Relaxed structures from a DFT study of Al on Ga's site near the interface of amorphous Al2O3 on amorphous InGaZnO4

They can include metastable forms and reference structures, such as a clean host or a free molecule. Learned potentials proposed many of the starting structures, and made any amorphous part.

A periodic cell (Al53Ga19In20O158Zn20), relaxed in HSE06:
270
Lattice="11 0 0 0 11 0 0 0 25.6374" pbc="T T T"
O 7.575 9.462 0.214
O 0.261 9.904 0.225
Ga 8.3 3.751 0.301
In 2.582 3.949 0.484
Zn 6.906 0.225 0.644
O 5.696 7.193 0.636
Zn 3.541 0.545 0.665
In 9.404 9.069 1.044
Ga 5.684 5.308 1.063
O 8.978 5.324 1.078
In 10.951 6.128 1.146
In 3.575 7.517 1.055
O 1.387 7.706 1.107
O 5.837 3.22 1.166
O 3.832 5.397 1.275
O 3.056 2.208 1.634
O 9.078 2.68 1.61
Zn 10.988 2.881 1.614
O 3.337 9.806 1.575
O 0.386 0.951 1.722
Zn 1.459 9.637 1.817
O 0.918 4.468 2.182
O 5.808 0.283 2.313
O 9.658 7.528 2.515
O 8.809 10.553 2.485
Ga 5.813 2.103 2.561
O 6.375 5.563 2.852
Zn 8.439 5.792 2.934
Ga 10.373 0.282 3.086
O 4.289 7.699 3.065
Ga 2.849 2.015 3.433
Zn 8.856 2.849 3.52
O 0.415 9.714 3.489
In 4.271 9.874 3.456
O 1.069 6.707 3.704
O 7.166 2.041 3.812
O 4.606 2.657 3.878
Ga 10.75 7.966 3.946
Zn 5.001 4.666 3.981
Ga 1.354 4.864 3.967
O 2.905 0.34 4.122
In 7.384 10.901 4.129
O 9.301 4.542 4.263
Zn 2.885 7.109 4.264
In 6.009 7.324 4.28
O 1.645 2.999 4.365
O 6.028 9.381 4.396
O 10.117 1.444 4.487
O 3.216 5.173 4.564
O 7.888 6.893 4.997
Zn 1.612 10.171 5.038
O 2.974 8.821 5.127
Ga 5.708 2.397 5.505
O 6.177 4.199 5.525
O 8.743 10.067 5.508
Zn 0.135 2.949 5.679
O 10.617 8.105 5.738
O 6.58 0.871 5.941
O 0.861 4.908 5.888
In 8.243 5.001 5.955
O 5.059 6.837 6.123
In 2.793 4.035 6.376
In 9.77 0.53 6.497
O 4.145 2.323 6.586
In 8.641 8.219 6.555
Zn 0.278 6.543 6.721
O 0.819 10.73 6.731
In 3.872 8.297 6.932
O 9.74 2.591 7.043
Zn 2.754 0.941 7.119
O 1.5 2.532 7.192
O 4.159 10.394 7.295
Zn 5.638 5.399 7.391
O 9.386 6.31 7.365
O 1.726 7.701 7.62
In 6.388 10.818 7.675
O 7.436 4.431 7.789
O 7.062 8.809 7.805
Ga 0.824 9.317 7.943
O 3.996 4.496 8.002
O 8.453 0.415 8.169
In 8.098 2.553 8.518
Ga 4.428 2.723 8.561
O 6.094 1.888 8.661
O 10.151 9.081 8.706
In 0.253 3.016 8.82
Zn 8.561 5.519 9.015
O 4.206 8.326 9.023
O 3.351 1.172 9.118
Ga 3.899 10.223 9.186
O 5.931 6.112 9.286
O 1.994 9.776 9.359
O 10.981 1.096 9.572
O 9.447 3.795 9.635
Zn 2.265 7.594 9.582
In 6.301 8.141 9.647
O 5.712 10.377 9.783
O 1.674 3.901 10.019
In 9.39 10.916 10.018
Zn 1.689 0.518 10.153
O 8.34 7.065 10.236
Ga 9.999 7.92 10.194
O 4.527 3.444 10.375
Ga 4.716 5.301 10.386
O 0.5 6.935 10.416
Zn 6.152 1.227 10.562
O 8.102 1.495 10.599
O 3.233 6.434 10.771
Ga 2.878 3.029 11.189
O 9.755 9.373 11.383
In 1.204 5.33 11.611
O 2.196 1.425 11.728
In 9.198 2.853 11.736
O 3.375 9.363 11.877
O 5.45 5.942 12.047
Zn 7.562 6.285 11.985
Ga 4.224 7.524 12.004
O 5.894 8.49 11.967
O 5.262 1.213 12.244
O 10.945 3.709 12.257
O 8.114 4.522 12.4
Zn 4.979 10.332 12.444
O 2.851 4.267 12.515
O 10.14 1.109 12.79
Ga 0.96 1.279 13.071
Al 9.787 8.915 13.109
O 8.34 7.799 13.199
Ga 2.252 9.105 13.345
Zn 4.359 4.897 13.446
O 0.473 8.292 13.437
O 3.235 7.352 13.52
Ga 5.946 2.036 13.7
O 0.609 5.616 13.655
O 7.795 2.185 13.787
Ga 6.712 8.443 13.765
O 1.523 10.751 13.931
O 5.88 3.838 14.031
Al 0.059 4.003 14.042
Al 7.761 4.061 14.064
O 6.25 10.187 14.083
O 1.028 2.557 14.338
O 9.492 9.911 14.521
Al 0.636 6.985 14.659
In 9.31 1.046 14.777
O 9.451 3.83 14.841
O 7.475 5.587 15.035
O 3.088 9.224 15.117
O 5.751 7.611 15.214
Al 3.633 7.506 15.331
O 5.329 1.454 15.385
O 4.131 5.705 15.354
O 10.19 7.231 15.615
Al 1.938 10.438 15.675
Al 6.19 10.932 15.681
Al 5.837 5.693 15.822
O 1.967 6.775 15.755
O 3.081 3.411 15.851
Al 9.818 8.979 15.998
Al 1.41 2.532 16.09
O 0.674 4.269 16.134
Al 2.451 5.053 16.099
Al 8.626 6.495 16.08
O 7.84 0.297 16.219
O 2.243 1.006 16.316
O 10.53 1.873 16.438
Al 4.604 2.766 16.422
O 8.186 8.267 16.353
O 0.434 9.677 16.38
Al 9.834 3.575 16.657
O 5.754 4.108 16.782
O 5.524 9.755 16.797
Al 6.509 8.226 16.925
O 8.08 2.798 17.233
O 8.929 5.135 17.201
O 6.677 6.401 17.349
O 3.962 7.665 17.292
Al 7.292 4.308 17.622
O 2.71 10.158 17.685
Al 7.909 1.146 17.77
Al 4.178 9.313 17.841
O 4.295 1.934 17.932
O 2.527 5.218 17.868
Al 2.629 1.055 18.148
O 1.535 2.578 18.07
Al 0.96 9.582 18.093
Al 2.731 6.883 18.333
O 10.316 3.51 18.498
O 6.491 0.537 18.64
Al 1.145 4.312 18.62
O 1.371 7.948 18.564
O 10.197 9.096 18.608
Al 10.89 1.794 18.658
O 6.731 8.496 18.708
O 0.869 0.209 18.839
O 9.329 0.816 18.756
O 0.112 5.75 18.893
Al 7.202 6.785 19.139
Al 9.456 5.048 19.208
O 7.459 4.74 19.327
O 8.938 6.83 19.324
Al 10.691 7.439 19.282
Al 5.119 1.508 19.467
O 4.544 9.35 19.623
Al 9.479 10.311 19.666
Al 6.376 9.968 19.784
O 3.339 0.882 19.881
O 3.462 6.746 19.943
O 1.869 4.252 20.337
O 5.949 6.389 20.343
O 0.449 1.919 20.455
O 5.983 2.803 20.451
O 7.986 10.176 20.503
Al 0.966 0.202 20.726
Al 4.845 7.767 20.73
Al 6.151 4.625 20.782
O 5.567 0.354 20.872
O 9.766 4.707 20.939
O 2.055 9.76 20.852
Al 3.748 10.466 20.939
Al 2.947 5.478 21.047
O 0.102 7.473 21.008
O 10.43 10.391 21.099
O 6.196 8.786 21.445
Al 1.301 3.01 21.469
O 4.372 4.574 21.631
Al 6.595 1.664 21.809
Al 0.057 5.778 21.804
Al 1.656 8.172 21.769
O 3.613 8.252 21.996
O 1.827 6.284 22.147
Al 7.585 9.619 22.127
O 8.257 2.347 22.245
O 7.182 4.856 22.298
Al 8.867 4.202 22.386
O 0.995 0.468 22.538
O 2.687 2.458 22.496
O 0.44 3.984 22.631
O 3.86 10.938 22.746
Al 4.142 3.366 22.906
Al 10.601 10.243 22.876
O 6.985 0.106 22.996
O 9.05 9.075 22.983
O 5.604 2.393 23.119
O 9.783 5.937 23.08
Al 2.464 0.856 23.302
O 0.756 8.855 23.27
O 5.033 6.456 23.596
Al 4.146 7.919 23.622
Al 6.576 5.759 23.705
Al 5.345 10.84 23.716
Al 9.28 7.461 23.75
Al 8.696 1.727 23.86
O 9.984 0.53 24.177
O 9.31 3.543 24.194
O 7.582 7.161 24.181
O 5.364 9.134 24.232
Al 0.097 3.924 24.32
O 4.059 3.475 24.673
O 2.829 8.053 24.753
O 2.137 0.531 24.959
Al 5.712 2.646 25.013
Al 1.039 8.391 25.002
O 6.69 4.613 25.098
O 5.189 0.811 25.208
O 7.498 1.958 25.17
O 0.997 5.12 25.217
O 10.264 7.658 25.218
Al 6.554 8.217 25.178
O 0.565 2.561 25.326
Al 0.429 0.736 25.489

A periodic cell (Al53Ga19In20O158Zn20, charge +2), relaxed in HSE06:
270
Lattice="11 0 0 0 11 0 0 0 25.6374" pbc="T T T"
O 7.564 9.474 0.23
O 0.253 9.917 0.238
Ga 8.294 3.763 0.314
In 2.582 3.96 0.509
O 5.673 7.201 0.629
Zn 6.916 0.243 0.662
Zn 3.533 0.559 0.676
In 9.397 9.081 1.047
Ga 5.681 5.321 1.065
O 8.975 5.336 1.082
In 10.95 6.138 1.149
In 3.564 7.525 1.074
O 1.385 7.721 1.129
O 5.849 3.242 1.173
O 3.832 5.403 1.312
O 9.086 2.688 1.613
Zn 10.996 2.901 1.628
O 3.329 9.844 1.624
O 0.403 0.968 1.734
O 3.078 2.215 1.664
Zn 1.452 9.655 1.824
O 0.927 4.491 2.197
O 5.833 0.309 2.353
O 9.667 7.547 2.522
O 8.802 10.585 2.471
Ga 5.802 2.134 2.567
O 6.377 5.589 2.853
Zn 8.445 5.82 2.929
Ga 10.368 0.3 3.076
O 4.28 7.722 3.083
Ga 2.861 2.028 3.459
Zn 8.862 2.878 3.513
O 0.417 9.741 3.505
In 4.253 9.898 3.5
O 7.154 2.108 3.833
O 1.068 6.718 3.752
O 4.613 2.696 3.9
Ga 10.754 7.991 3.95
Zn 4.996 4.702 3.965
Ga 1.363 4.881 3.987
In 7.363 10.927 4.098
O 2.933 0.389 4.247
O 9.34 4.565 4.255
Zn 2.881 7.134 4.281
In 6.012 7.349 4.266
O 1.654 3.027 4.365
O 6.012 9.406 4.438
O 10.124 1.467 4.478
O 3.229 5.201 4.611
O 7.9 6.914 4.964
Zn 1.592 10.182 5.062
O 2.966 8.843 5.159
O 8.735 10.072 5.45
Ga 5.783 2.45 5.475
O 6.195 4.268 5.534
Zn 0.19 2.94 5.669
O 10.633 8.142 5.75
O 6.635 0.92 5.949
O 0.895 4.912 5.947
In 8.281 5.034 5.931
O 5.092 6.864 6.134
In 9.775 0.524 6.429
In 2.844 4.093 6.423
In 8.637 8.238 6.496
O 4.235 2.412 6.622
Zn 0.288 6.565 6.711
O 0.789 10.732 6.758
In 3.89 8.307 6.939
Zn 2.875 0.95 7.05
O 9.836 2.576 7.058
O 1.606 2.522 7.182
Zn 5.716 5.401 7.328
O 9.385 6.352 7.343
O 4.226 10.401 7.312
O 1.731 7.713 7.631
In 6.424 10.839 7.657
O 7.506 4.426 7.776
O 7.106 8.849 7.789
Ga 0.811 9.316 7.953
O 8.509 0.417 8.133
O 4.066 4.555 8.115
In 8.159 2.554 8.463
Ga 4.488 2.692 8.564
O 6.157 1.869 8.668
In 0.316 3.01 8.755
O 10.185 9.074 8.823
Zn 8.626 5.574 8.989
O 4.247 8.316 9.035
O 3.401 1.157 9.105
Ga 3.934 10.21 9.205
O 6.025 6.118 9.267
O 2.017 9.783 9.359
O 9.52 3.832 9.595
Zn 2.213 7.617 9.577
In 6.362 8.153 9.594
O 10.998 1.209 9.751
O 5.743 10.356 9.854
O 1.7 3.875 10.039
In 9.464 10.874 9.954
Zn 1.738 0.55 10.112
Ga 4.61 5.278 10.105
O 8.366 7.09 10.327
O 4.572 3.413 10.368
O 0.495 6.89 10.446
Ga 10.041 7.955 10.396
Zn 6.222 1.248 10.556
O 8.17 1.46 10.558
O 3.19 6.401 10.692
Ga 2.953 3.021 11.188
In 9.301 2.835 11.541
O 9.948 9.478 11.48
In 1.221 5.278 11.585
O 2.318 1.398 11.728
Zn 7.311 6.016 11.713
O 3.48 9.332 11.798
O 5.359 5.828 11.884
Ga 4.263 7.458 11.875
O 5.986 8.393 11.987
O 5.319 1.204 12.231
O 0.055 3.399 12.333
O 8.198 4.433 12.281
Zn 5.124 10.301 12.279
O 2.831 4.226 12.559
O 10.254 0.787 12.804
Ga 0.971 1.503 12.937
Al 10.654 9.954 13.107
Ga 2.423 9.068 13.298
Zn 4.389 4.894 13.399
O 0.65 8.373 13.38
O 0.402 5.609 13.513
O 3.432 7.367 13.492
Ga 5.968 2.029 13.689
O 7.83 2.094 13.714
O 7.661 6.86 13.697
Ga 6.445 8.32 13.834
O 1.339 10.698 13.787
Al 7.831 3.943 13.911
O 5.999 3.87 13.992
Al 0.062 3.985 14.115
O 6.21 10.1 14.1
O 1.012 2.509 14.394
Al 0.564 7.003 14.511
O 9.535 9.936 14.476
In 9.275 1.04 14.834
O 9.393 3.788 14.812
O 7.562 5.896 14.781
O 3.064 9.251 15.083
O 4.082 5.664 15.335
Al 3.582 7.495 15.338
O 5.329 1.469 15.362
O 5.626 7.587 15.355
O 1.915 6.735 15.582
O 10.171 7.247 15.559
Al 1.862 10.43 15.607
Al 6.144 10.913 15.676
O 3.058 3.399 15.866
Al 5.724 5.765 15.914
Al 9.817 8.988 15.909
O 0.625 4.27 16.019
Al 1.404 2.509 16.117
Al 2.4 5.047 16.058
O 7.793 0.266 16.22
Al 8.646 6.584 16.176
O 2.223 0.968 16.286
O 8.182 8.332 16.339
O 10.498 1.863 16.437
Al 4.583 2.76 16.425
O 0.409 9.677 16.368
Al 9.789 3.542 16.648
O 5.774 4.137 16.73
O 5.484 9.752 16.817
Al 6.525 8.28 16.966
O 8.845 5.08 17.057
O 8.048 2.74 17.232
O 6.746 6.421 17.29
O 3.877 7.64 17.286
Al 7.289 4.242 17.637
O 2.684 10.142 17.698
Al 7.875 1.093 17.79
O 2.461 5.223 17.825
O 4.284 1.932 17.929
Al 4.138 9.286 17.863
O 1.505 2.579 18.044
Al 2.607 1.018 18.149
Al 0.937 9.579 18.097
Al 2.694 6.859 18.374
O 10.276 3.511 18.476
O 1.34 7.929 18.543
O 10.197 9.094 18.645
O 6.457 0.503 18.651
Al 10.859 1.787 18.675
Al 1.145 4.298 18.666
O 6.727 8.471 18.727
O 0.856 0.22 18.83
O 9.309 0.798 18.761
O 0.096 5.724 18.905
Al 7.199 6.76 19.152
O 8.938 6.801 19.244
O 7.471 4.734 19.312
Al 9.453 5.02 19.266
Al 10.689 7.43 19.289
Al 5.096 1.488 19.483
O 4.529 9.318 19.632
Al 9.462 10.301 19.693
Al 6.352 9.949 19.82
O 3.327 0.86 19.875
O 3.446 6.717 19.959
O 5.929 6.36 20.322
O 0.439 1.934 20.447
O 5.976 2.792 20.448
O 1.877 4.238 20.351
O 7.967 10.166 20.518
Al 0.953 0.207 20.732
Al 6.118 4.606 20.817
Al 4.833 7.746 20.756
O 2.027 9.753 20.844
O 5.545 0.339 20.884
O 9.753 4.701 20.974
O 0.083 7.458 21.015
Al 3.726 10.443 20.959
Al 2.935 5.47 21.09
O 10.415 10.409 21.116
O 6.195 8.761 21.445
Al 1.292 2.999 21.496
O 4.364 4.563 21.649
Al 6.586 1.651 21.828
Al 0.048 5.779 21.848
Al 1.634 8.179 21.786
O 3.598 8.271 21.998
O 1.816 6.293 22.168
Al 7.571 9.613 22.15
O 8.243 2.352 22.262
O 7.166 4.864 22.305
Al 8.845 4.203 22.421
O 0.99 0.489 22.535
O 2.683 2.459 22.51
O 0.447 3.998 22.645
O 3.846 10.935 22.759
Al 4.132 3.362 22.934
Al 10.59 10.258 22.893
O 6.967 0.104 23.001
O 9.043 9.081 22.997
O 5.593 2.389 23.131
O 9.763 5.941 23.102
Al 2.456 0.857 23.316
O 0.749 8.87 23.279
O 5.017 6.469 23.561
Al 4.133 7.935 23.631
Al 6.56 5.777 23.713
Al 5.331 10.851 23.736
Al 9.266 7.469 23.772
Al 8.698 1.738 23.878
O 9.985 0.541 24.189
O 9.311 3.548 24.205
O 7.565 7.177 24.19
O 5.355 9.143 24.237
Al 0.1 3.932 24.338
O 4.056 3.481 24.695
O 2.822 8.069 24.77
O 2.132 0.532 24.971
Al 5.711 2.654 25.026
Al 1.033 8.406 25.015
O 6.684 4.627 25.099
O 5.188 0.82 25.232
O 7.496 1.968 25.181
O 1 5.132 25.228
O 10.263 7.667 25.229
Al 6.543 8.235 25.191
O 0.573 2.573 25.341
Al 0.428 0.749 25.505

A periodic cell (Al53Ga19In20O158Zn20, charge -1, net moment 1 μB), relaxed in HSE06:
270
Lattice="11 0 0 0 11 0 0 0 25.6374" pbc="T T T"
O 7.576 9.469 0.202
O 0.263 9.918 0.225
Ga 8.296 3.768 0.299
In 2.578 3.957 0.489
Zn 6.911 0.233 0.638
O 5.695 7.202 0.627
Zn 3.535 0.553 0.664
In 9.406 9.075 1.041
Ga 5.685 5.317 1.056
O 8.979 5.339 1.072
In 10.956 6.137 1.141
In 3.572 7.527 1.054
O 1.386 7.718 1.098
O 5.843 3.227 1.155
O 3.833 5.408 1.261
O 3.065 2.214 1.634
O 9.077 2.693 1.6
Zn 10.988 2.894 1.618
O 3.341 9.816 1.573
O 0.391 0.965 1.72
Zn 1.463 9.641 1.82
O 0.935 4.478 2.171
O 5.822 0.294 2.307
O 9.684 7.537 2.507
O 8.823 10.567 2.467
Ga 5.822 2.113 2.554
O 6.384 5.56 2.837
Zn 8.455 5.805 2.942
Ga 10.389 0.282 3.088
O 4.292 7.705 3.059
Ga 2.865 2.018 3.437
Zn 8.873 2.853 3.518
O 0.436 9.722 3.498
In 4.277 9.877 3.46
O 1.096 6.711 3.697
O 7.174 2.059 3.808
O 4.621 2.665 3.877
Ga 10.774 7.967 3.946
Zn 5.024 4.672 3.987
Ga 1.37 4.87 3.969
O 2.919 0.346 4.139
In 7.4 10.905 4.117
O 9.348 4.544 4.249
O 1.651 3.007 4.346
Zn 2.906 7.113 4.282
In 6.028 7.324 4.266
O 6.045 9.382 4.381
O 10.132 1.453 4.482
O 3.238 5.176 4.573
O 7.923 6.882 4.954
O 3.004 8.827 5.143
Zn 1.629 10.166 5.066
Ga 5.754 2.404 5.49
O 6.213 4.208 5.524
O 8.773 10.061 5.474
Zn 0.18 2.948 5.678
O 10.652 8.1 5.741
O 6.609 0.867 5.932
O 0.895 4.915 5.905
In 8.299 5.003 5.952
O 5.096 6.836 6.119
In 2.836 4.064 6.402
In 9.809 0.517 6.477
In 8.661 8.212 6.516
O 4.194 2.344 6.589
Zn 0.303 6.547 6.753
O 0.846 10.717 6.77
In 3.912 8.294 6.947
Zn 2.816 0.933 7.117
O 9.802 2.596 7.058
O 1.563 2.533 7.192
O 4.213 10.387 7.327
Zn 5.701 5.398 7.366
O 9.398 6.325 7.372
O 1.761 7.697 7.645
In 6.433 10.81 7.669
O 7.487 4.431 7.787
O 7.112 8.807 7.795
O 4.062 4.508 8.039
Ga 0.85 9.306 7.994
O 8.503 0.418 8.155
In 8.145 2.561 8.493
Ga 4.486 2.709 8.545
O 6.145 1.871 8.653
In 0.28 3.028 8.79
O 10.208 9.075 8.824
Zn 8.558 5.59 9.042
O 4.277 8.298 9.04
O 3.409 1.176 9.123
Ga 3.958 10.192 9.225
O 6.056 6.105 9.284
O 2.054 9.776 9.387
O 9.478 3.842 9.649
Zn 2.324 7.579 9.591
O 0.019 1.165 9.669
In 6.412 8.141 9.655
O 5.774 10.352 9.817
O 1.699 3.885 10.035
In 9.454 10.895 9.994
Zn 1.747 0.543 10.121
Ga 4.793 5.281 10.324
O 4.6 3.423 10.376
O 0.57 6.919 10.446
O 8.42 7.098 10.382
Ga 10.09 7.967 10.405
Zn 6.204 1.225 10.545
O 8.153 1.49 10.587
O 3.3 6.388 10.751
Ga 2.96 3.022 11.165
O 9.981 9.494 11.484
In 9.175 2.917 11.641
In 1.269 5.3 11.578
O 2.287 1.42 11.728
O 3.521 9.331 11.809
O 5.472 5.862 12.029
Ga 4.342 7.464 11.968
O 6.041 8.406 12.017
Zn 7.551 6.249 12.095
O 5.316 1.108 12.218
O 0.015 3.39 12.326
O 8.084 4.446 12.442
Zn 5.189 10.223 12.36
O 2.832 4.217 12.542
O 10.21 0.788 12.814
Ga 0.905 1.55 12.899
Al 10.64 9.961 13.129
O 0.666 8.39 13.347
Ga 2.429 9.086 13.279
Zn 4.378 4.847 13.441
O 0.444 5.608 13.49
O 3.376 7.365 13.499
Ga 5.927 1.89 13.712
O 8.104 7.215 13.746
O 7.791 2.083 13.827
O 1.321 10.716 13.766
Ga 6.715 8.338 13.91
O 5.808 3.674 13.954
Al 7.658 3.937 14.087
Al 0.043 4 14.11
O 6.279 10.102 14.15
O 0.958 2.499 14.397
Al 0.616 7.018 14.472
O 9.55 9.96 14.527
O 9.399 3.843 14.812
In 9.284 1.057 14.886
O 3.062 9.277 15.074
O 7.264 5.298 15.227
O 4.053 5.653 15.337
Al 3.61 7.502 15.327
O 5.647 7.558 15.334
O 5.291 1.386 15.416
O 10.215 7.231 15.475
Al 8.579 6.51 15.558
O 1.924 6.755 15.59
Al 1.819 10.433 15.56
Al 6.177 10.883 15.736
O 3.026 3.38 15.869
Al 9.792 8.91 15.914
O 0.633 4.296 16.004
Al 5.68 5.69 15.971
Al 1.373 2.524 16.118
Al 2.397 5.052 16.053
O 7.809 0.3 16.28
O 2.144 0.953 16.292
O 8.147 8.21 16.27
Al 4.554 2.732 16.436
O 0.402 9.643 16.355
O 10.479 1.927 16.487
Al 9.767 3.666 16.645
O 5.507 9.709 16.844
O 5.63 4.082 16.882
Al 6.521 8.183 16.968
O 8.922 5.263 17.091
O 8.042 2.873 17.191
O 3.83 7.664 17.271
Al 7.283 4.447 17.504
O 6.51 6.384 17.463
O 2.679 10.158 17.741
Al 7.858 1.229 17.787
O 2.427 5.24 17.822
Al 4.13 9.292 17.844
O 4.219 1.871 17.927
O 1.498 2.596 18.046
Al 2.568 1.016 18.145
Al 0.919 9.593 18.075
Al 2.654 6.882 18.352
O 10.296 3.573 18.466
O 6.452 0.573 18.643
Al 10.84 1.833 18.622
O 1.31 7.959 18.566
O 10.163 9.133 18.626
Al 1.112 4.324 18.664
O 6.764 8.508 18.731
O 0.816 0.234 18.809
O 9.277 0.883 18.773
O 0.106 5.772 18.981
Al 9.419 5.085 19.199
Al 7.19 6.779 19.16
O 7.467 4.757 19.282
Al 10.643 7.474 19.307
O 8.917 6.852 19.382
Al 5.065 1.513 19.47
O 4.531 9.338 19.621
Al 9.449 10.364 19.663
Al 6.358 9.982 19.777
O 3.265 0.888 19.913
O 3.446 6.737 19.928
O 1.89 4.236 20.334
O 0.428 1.951 20.425
O 5.958 2.804 20.445
O 5.939 6.39 20.367
O 7.958 10.229 20.509
Al 0.96 0.232 20.699
Al 4.836 7.769 20.729
Al 6.153 4.622 20.757
O 2.023 9.761 20.843
O 5.521 0.356 20.865
O 9.742 4.701 20.933
Al 3.718 10.46 20.941
O 0.061 7.513 21.034
Al 2.941 5.481 21.051
O 10.412 10.438 21.09
O 6.186 8.794 21.442
Al 1.294 3.005 21.47
O 4.364 4.582 21.633
Al 6.577 1.661 21.802
Al 0.026 5.792 21.778
Al 1.628 8.187 21.767
O 3.598 8.258 21.987
O 1.8 6.295 22.12
Al 7.573 9.631 22.12
O 8.242 2.346 22.241
O 7.17 4.853 22.288
Al 8.853 4.201 22.379
O 0.99 0.507 22.514
O 2.684 2.472 22.502
O 0.432 3.99 22.62
O 3.84 10.932 22.75
Al 4.138 3.378 22.908
Al 10.595 10.271 22.861
O 6.96 0.112 22.985
O 9.043 9.092 22.971
O 5.593 2.395 23.116
O 9.769 5.945 23.072
Al 2.455 0.869 23.297
O 0.755 8.892 23.269
O 5.025 6.466 23.586
Al 4.138 7.93 23.614
Al 6.569 5.768 23.69
Al 9.274 7.475 23.736
Al 5.329 10.845 23.714
Al 8.694 1.742 23.857
O 9.983 0.543 24.169
O 9.304 3.55 24.185
O 7.574 7.173 24.163
O 5.355 9.14 24.228
Al 0.093 3.935 24.311
O 4.058 3.485 24.674
O 2.822 8.061 24.745
O 2.131 0.544 24.953
Al 5.707 2.647 25.009
Al 1.034 8.41 24.997
O 6.691 4.626 25.086
O 5.181 0.817 25.204
O 7.494 1.962 25.161
O 0.995 5.131 25.206
O 10.263 7.672 25.201
Al 6.552 8.226 25.169
O 0.558 2.574 25.323
Al 0.426 0.749 25.492
